* 3C-silicon carbide (F-43m), vanadium atom occupying a silicon lattice site, total magnetization (μB): 1 for q = 0, 2 for q = -1: r2SCAN (remark: one charge would lose its carrier to a band; such values missed their lab check) relaxation energy (charge 0, from the geometry of charge -1) 0.31 eV, Huang Rhys factor (charge 0, from the geometry of charge -1) 3.5, effective phonon energy (charge 0, along the 0/-1 configuration coordinate) 79 meV, relaxation energy (charge -1, from the geometry of charge 0) 0.28 eV, Huang Rhys factor (charge -1, from the geometry of charge 0) 3.3, effective phonon energy (charge -1, along the 0/-1 configuration coordinate) 76 meV
* sinoite (disilicon dinitride oxide), oxygen-on-nitrogen antisite (O_{N}), overall spin moment 1 μB when the defect charge is 0, 0 μB when it is -1, metastable arrangement when it is -1: HISS (remark: one charge is never the lowest (negative U); such values missed their lab check) relaxation energy (charge 0, from the geometry of charge -1) 1.54 eV, Huang Rhys factor (charge 0, from the geometry of charge -1) 27, effective phonon energy (charge 0, along the 0/-1 configuration coordinate) 51 meV, relaxation energy (charge -1, from the geometry of charge 0) 1.57 eV, Huang Rhys factor (charge -1, from the geometry of charge 0) 27, effective phonon energy (charge -1, along the 0/-1 configuration coordinate) 54 meV
* GaAs (gallium(III) arsenide), tin atom occupying an arsenic lattice site (Sn_{As}), total magnetization (μB): 1 for q = 0, 0 for q = -1: HISS (remark: from an extrapolated curve; such values missed their lab check) relaxation energy (charge 0, from the geometry of charge -1) 0.15 eV, Huang Rhys factor (charge 0, from the geometry of charge -1) 8.6
* Ge (germanium), fluorine–vacancy complex (F_{i}–Va_{Ge}), total magnetization (μB): 2 for q = -1, 1 for q = -2: HSE06 (remark: the spin is unsure; a lower electronic state was found; from an extrapolated curve; such values missed their lab check) relaxation energy (charge -2, from the geometry of charge -1) 0.18 eV, Huang Rhys factor (charge -2, from the geometry of charge -1) 17
* alpha-Al2O3 (R-3c), Ga on Al's site next to a vacancy of O, net spin 0 μB at charge +2 and 1 μB at charge +1, in a metastable form at charge +2: HSE06 (remark: one charge is never the lowest (negative U); such values missed their lab check) relaxation energy (charge +2, from the geometry of charge +1) 1.58 eV, Huang Rhys factor (charge +2, from the geometry of charge +1) 36, effective phonon energy (charge +2, along the +2/+1 configuration coordinate) 36 meV, relaxation energy (charge +1, from the geometry of charge +2) 1.58 eV, Huang Rhys factor (charge +1, from the geometry of charge +2) 37, effective phonon energy (charge +1, along the +2/+1 configuration coordinate) 36 meV
* GaN (gallium(III) nitride), magnesium–cadmium complex (Mg_{Ga}–Cd_{Ga}), total magnetization (μB): 1 for q = -1, 0 for q = -2: HISS (remark: the pair isn't bound at some charges; such values missed their lab check) relaxation energy (charge -1, from the geometry of charge -2) 0.58 eV, Huang Rhys factor (charge -1, from the geometry of charge -2) 15, effective phonon energy (charge -1, along the -1/-2 configuration coordinate) 32 meV, relaxation energy (charge -2, from the geometry of charge -1) 0.67 eV, Huang Rhys factor (charge -2, from the geometry of charge -1) 16, effective phonon energy (charge -2, along the -1/-2 configuration coordinate) 37 meV
* monoclinic HfO2 (P21/c), C on O's site next to La on Hf's site, on the O site with 4 Hf neighbours at a mean 2.20 Å, net spin 0 μB at charge -1 and 1 μB at charge -2, in a metastable form at charge -2: DD-r²SCAN (remark: a lower electronic state was found; such values missed their lab check) relaxation energy (charge -1, from the geometry of charge -2) 2.07 eV, Huang Rhys factor (charge -1, from the geometry of charge -2) 52, effective phonon energy (charge -1, along the -1/-2 configuration coordinate) 37 meV, effective phonon energy (charge -2, along the -1/-2 configuration coordinate) 28 meV
* alpha-quartz silicon dioxide (P3_221), hydrogen–nitrogen complex (H_{i}–N_{O}), total magnetization (μB): 1 for q = +1, 0 for q = 0: DD-r²SCAN (remark: such values missed their lab check) relaxation energy (charge +1, from the geometry of charge 0) 1.46 eV, Huang Rhys factor (charge +1, from the geometry of charge 0) 26, effective phonon energy (charge +1, along the +1/0 configuration coordinate) 48 meV, relaxation energy (charge 0, from the geometry of charge +1) 1.54 eV, Huang Rhys factor (charge 0, from the geometry of charge +1) 25, effective phonon energy (charge 0, along the +1/0 configuration coordinate) 55 meV
* α-SnO (P4/nmm), vacancy of O, net spin 1 μB at charge +1 and 0 μB at charge 0: DD-r²SCAN (remark: one charge is never the lowest (negative U); such values missed their lab check) relaxation energy (charge +1, from the geometry of charge 0) 0.44 eV, Huang Rhys factor (charge +1, from the geometry of charge 0) 21, effective phonon energy (charge +1, along the +1/0 configuration coordinate) 16 meV, relaxation energy (charge 0, from the geometry of charge +1) 0.49 eV, Huang Rhys factor (charge 0, from the geometry of charge +1) 22, effective phonon energy (charge 0, along the +1/0 configuration coordinate) 17 meV
* Si (silicon), silicon–bismuth complex (Si_{i}–Bi_{Si}), total magnetization (μB): 1 for q = 0, 0 for q = -1: r2SCAN (remark: it has rearranged away from the named sites; such values missed their lab check) relaxation energy (charge 0, from the geometry of charge -1) 0.03 eV, Huang Rhys factor (charge 0, from the geometry of charge -1) 1.6, effective phonon energy (charge 0, along the 0/-1 configuration coordinate) 19 meV, relaxation energy (charge -1, from the geometry of charge 0) 0.03 eV, Huang Rhys factor (charge -1, from the geometry of charge 0) 1.5, effective phonon energy (charge -1, along the 0/-1 configuration coordinate) 19 meV
* monoclinic gallium(III) oxide, sodium atom occupying a gallium lattice site (Na_{Ga}), Ga site surrounded by 6 O atoms averaging 2.00 Å away, m_tot(q = -1) = 1 μB, m_tot(q = -2) = 0 μB: HISS (remark: such values missed their lab check) relaxation energy (charge -1, from the geometry of charge -2) 1.35 eV, Huang Rhys factor (charge -1, from the geometry of charge -2) 36, effective phonon energy (charge -1, along the -1/-2 configuration coordinate) 32 meV, relaxation energy (charge -2, from the geometry of charge -1) 1.48 eV, Huang Rhys factor (charge -2, from the geometry of charge -1) 35, effective phonon energy (charge -2, along the -1/-2 configuration coordinate) 38 meV
* rutile stannic oxide, aluminum atom occupying a tin lattice site (Al_{Sn}), total magnetization (μB): 1 for q = 0, 0 for q = -1: HSE06 (remark: from an extrapolated curve; such values missed their lab check) relaxation energy (charge 0, from the geometry of charge -1) 1.04 eV, Huang Rhys factor (charge 0, from the geometry of charge -1) 29
* CuAu-I ordered InGaAs2 (P-4m2), Re on Ga's site, net spin 1 μB at charge +1 and 0 μB at charge 0: DD-r²SCAN (remark: such values missed their lab check) relaxation energy (charge +1, from the geometry of charge 0) 0.07 eV, Huang Rhys factor (charge +1, from the geometry of charge 0) 3.4, effective phonon energy (charge +1, along the +1/0 configuration coordinate) 18 meV, relaxation energy (charge 0, from the geometry of charge +1) 0.07 eV, Huang Rhys factor (charge 0, from the geometry of charge +1) 3.4, effective phonon energy (charge 0, along the +1/0 configuration coordinate) 19 meV
* AlN (aluminum nitride), iridium atom occupying an aluminum lattice site (Ir_{Al}), total magnetization (μB): 0 for q = +2, 1 for q = +1: r2SCAN (remark: such values missed their lab check) relaxation energy (charge +2, from the geometry of charge +1) 0.68 eV, Huang Rhys factor (charge +2, from the geometry of charge +1) 12, effective phonon energy (charge +2, along the +2/+1 configuration coordinate) 47 meV, relaxation energy (charge +1, from the geometry of charge +2) 0.72 eV, Huang Rhys factor (charge +1, from the geometry of charge +2) 13, effective phonon energy (charge +1, along the +2/+1 configuration coordinate) 48 meV
* HfZrO4 (HZO) (Pc), fluorine atom occupying an oxygen lattice site (F_{O}), O site, 1 Hf + 2 Zr neighbours at a mean 2.11 Å, net moment 0 μB at charge +1 and 1 μB at charge 0, metastable form at charge +1: HISS (remark: such values missed their lab check) relaxation energy (charge +1, from the geometry of charge 0) 1.05 eV, Huang Rhys factor (charge +1, from the geometry of charge 0) 19, effective phonon energy (charge +1, along the +1/0 configuration coordinate) 50 meV, effective phonon energy (charge 0, along the +1/0 configuration coordinate) 46 meV
* C (Fd-3m), As on C's site next to a vacancy of C, net spin 2 μB at charge +1 and 1 μB at charge 0: r2SCAN (remark: from an extrapolated curve; such values missed their lab check) relaxation energy (charge 0, from the geometry of charge +1) 0.05 eV, Huang Rhys factor (charge 0, from the geometry of charge +1) 0.47